{"formula": "rhombohedral InAu2Mg4", "sg": "R-3m", "xc": "HSE06 hybrid DFT", "remark": "doubtful: it includes the strain energy of another functional's geometry", "formation enthalpy [eV per atom]": -0.39}
{"formula": "Pb2Zn2SSe3", "sg": "Pm", "xc": "r2SCAN meta-GGA", "remark": "doubtful: it relaxed to a cell whose proportions differ from the given one's by over 8%", "calculated minimum vertical band gap [eV]": 1.087}
{"formula": "monoclinic AuCaO2", "sg": "C2/m", "xc": "HSE06 hybrid DFT", "calculated bandgap energy [eV]": 2.48}
{"formula": "monoclinic Sn3Pb7", "sg": "C2/m", "case": "biaxially strained by -1% in the (001) plane", "xc": "PET-OMAD-S (machine-learned potential)", "remark": "without LO-TO splitting", "highest optical phonon frequency at Γ [1/cm]": 81}
{"formula": "Pb4SSe2Te", "sg": "R3m", "case": "at 6 GPa", "xc": "PET-OMAD-S (machine-learned potential)", "remark": "without LO-TO splitting", "highest optical phonon frequency at Γ [1/cm]": 214}
{"formula": "tetragonal Bi4PbSnCd2", "sg": "I-4", "xc": "SCAN", "calculated bandgap energy [eV]": 0.00}
{"formula": "hexagonal Al2Cu3Y", "sg": "P6/mmm", "xc": "GGA-PBEsol", "mean atomic volume [Å3/atom]": 15.5}
{"formula": "KRb3AuICl2", "sg": "Pm", "xc": "SOGGA", "remark": "doubtful: it includes the strain energy of another functional's geometry", "energy of mixing ΔE_mix (reference states: Rb4AuICl2 and K4AuICl2, both in space group P2/m) [meV/atom]": 1.024}
{"formula": "monoclinic LaBrClI", "sg": "Pm", "xc": "r2SCAN meta-GGA", "remark": "without LO-TO splitting", "highest optical phonon frequency at Γ [1/cm]": 211}
{"formula": "tetragonal GaAg2CaS4", "sg": "I-42m", "case": "at the lattice parameters of SrAg2GaS4", "xc": "GGA-PBEsol", "electronic DOS in a window of about ±0.2 eV centered on the Fermi energy [states/eV per atom]": 0.325}
{"formula": "cubic Cu3LaB", "sg": "Pm-3m", "xc": "PET-OMAD-S (machine-learned potential)", "Voigt–Reuss–Hill shear modulus [GPa]": 16.71, "polycrystalline Young's modulus (Hill) [GPa]": 47.67, "elastic constant C11 [GPa]": 184.0, "elastic constant C12 [GPa]": 69.23, "elastic constant C44 [GPa]": 4.81, "Poisson's ratio (Voigt–Reuss–Hill average)": 0.426}
{"formula": "rhombohedral ordered YTe0.5Se0.5", "sg": "R3m", "case": "+0.75% [11-20] uniaxial strain", "xc": "GGA-PBEsol", "electronic DOS in a window of about ±0.2 eV centered on the Fermi energy [states/eV per atom]": 0.195, "E_strained − E_unstrained [meV/atom]": 0.351, "tension-positive uniaxial stress [GPa]": 0.619}